## ZnLaPS [R-3m, no. 166]
DFT-r2SCAN results
length of lattice vector a: 4.348 angstrom
length of lattice vector c: 34.23 angstrom

## RuLaGe3 [I4mm, no. 107]
HSE03+SOC results
density of states within about 0.2 eV of the Fermi energy: 0.325 states/eV per atom